compound  space group  system  functional  remark  result
the reaction CH3OH* → CH3O* + H* on Mo(110) precovered with 6.2 I per nm²  -  1.12 nm² cell  rev-vdW-DF2  this method missed its lab check on clean surfaces' barriers  activation barrier from the adsorbed reactant 0.37 eV; reverse activation barrier from the separately adsorbed products 1.75 eV; energy of the transition state less that on the clean surface, both relative to the gas 0.45 eV
gaseous PH(NMe2)  -  name: (dimethylamido)hydridophosphorus  binary-encounter-Bethe (BEB) theory on G0W0 levels//ωB97X-D3(BJ)  not checked against measurements  total electron-impact ionization cross section at 8 eV 0.172 Å²; total electron-impact ionization cross section at 10 eV 0.538 Å²; total electron-impact ionization cross section at 12 eV 1.27 Å²; total electron-impact ionization cross section at 15 eV 2.60 Å²; total electron-impact ionization cross section at 20 eV 5.37 Å²; total electron-impact ionization cross section at 30 eV 9.33 Å²
gaseous Cu(MeCp)2  -  name: bis(methylcyclopentadienyl)copper  binary-encounter-Bethe (BEB) theory on Hartree-Fock orbitals with an ωB97M-V threshold  not checked against measurements; its ionization threshold is unsure  peak total electron-impact ionization cross section 28.9 Å²; electron energy at the peak of the ionization cross section 77 eV
alpha-aluminum(III) oxide  R-3c, No. 167  germanium–silicon complex (Ge_Al–Si_Al), charge +1, spin 1/2, about C1 symmetry, nucleus: Ge with 5 O at 1.87 to 2.14 Å, part of the defect and with the most spin  r2SCAN on HSE06 geometries  this charge is never the stable one; the isotropic part lacks core polarization  isotropic ⁷³Ge hyperfine coupling a -1535 MHz; axial ⁷³Ge hyperfine coupling b (A∥ = a + 2b) -3.10 MHz
cubic perovskite strontium titanium trioxide  -  substitutional calcium impurity at the strontium site (Ca_Sr)  HSE06  -  lowest stable charge 0.00 e
gaseous Ti(C12H21Si)2 (C12H21Si has SMILES Cc1c(C)c([Si](C)(C)C)[c-](C)c1C)  -  from the crystal with space group Cmce, 2 formula units per primitive cell  rev-vdW-DF2  -  dipole moment 0.50 D; mean Ti-C bond length 2.330 Å
Ge on Si's site near the interface of HfO2/SiO2 on Si(001)  -  1.2 Å into the amorphous SiO2 from interface 2, the first interface of SiO2 with HfO2, at a site bonded to 4 O  TASK  one site in one model; one charge is only metastable; includes a wider rearrangement of the stack; the same calculation in HSE06 missed its lab check  transition level above valence band of Si (0/-1) 1.14 eV; transition level above valence band of Si (-1/-2) -0.15 eV
HCOO-covered Ir(100)  -  periodic surface cell of 1.19 square nanometres  optB88-vdW//rev-vdW-DF2  -  mean formation energy per adsorbate (8.4 per nm², against H2O(g), CH4(g) and H2(g)) 1.26 eV; mean formation energy per adsorbate (10.1 per nm², against H2O(g), CH4(g) and H2(g)) 1.76 eV
Si0.5Ge0.5(100) with Si–Ge dimers carrying OH on Si and H on Ge, on alternate sides of the row  -  etch step (*GeH)(*Si)2Si(OH) + HCl(g) → (*Si)2SiCl(OH) + *GeH2 (HCl breaking the Si-Ge dimer bond), initial Si coordination: O at 1.66, Si at 2.35, Si at 2.37, Ge at 2.47 Å, lateral cell area 1.22 nm²  r2SCAN+rVV10  one random arrangement of the alloy  length of the new Si-Cl bond in the product 2.08 Å; length of the new Ge-H bond in the product 1.52 Å
a-Al2O3-coated a-InGaZnO4  -  O atom (bonded to 1 H at 0.96 Å, 1 In at 2.14 Å and 1 Zn at 2.26 Å; bonded to the added H; 4.7 Å into the amorphous InGaZnO4 from the interface) at C on O's site with added H (charge +5; 2.7 Å into the amorphous InGaZnO4 from the interface) in a stack  HSE06  one small model of the interface; includes a wider rearrangement of the stack; atoms move off their sites  intrinsic-atomic-orbital (IAO) charge of O (ground state) -0.84 e
Cl/NH-terminated β-Si3N4(0001) (6.0 Cl/nm², 6.0 NH/nm²)  -  etch step (*N)2(*NH)SiCl + HCl(g) + H2O(g) → (*N)2SiCl2···*NH2 + H2O(g) (HCl adding across the Si-N back bond (to *NH), with H2O as the proton's relay), lateral cell size: 1.50 nm²  r2SCAN+rVV10  -  zero-point correction to the activation barrier (from the adsorbed state) 0.15 eV; zero-point correction to the transition-state energy (relative to the separated reactants) 0.27 eV; zero-point correction to the co-adsorption energy of both molecules before reaction 0.12 eV; zero-point correction to the reaction energy (from the separated reactants to the separated products) 0.17 eV
hydroxylated monoclinic HfO2(-111), with 2.3 terminal OH and 2.3 bridging OH per nm²  -  Ta atom (in C16H40N4Ta; bonded to 4 N, and to O of the surface) of reacted Ta(NtBu)(NEt2)3 (turned into C16H40N4Ta (with H from the slab, on O)), coverage 0.57 per nm²  PBEsol ΔSCF on r2SCAN+rVV10 geometries  not checked against measurements; other products may be lower; less sure for a transition metal in a compound  core-level Ta 4f7/2 binding-energy shift (relative to Ta bonded to 4 N in gaseous Ta(NtBu)(NEt2)3) 0.37 eV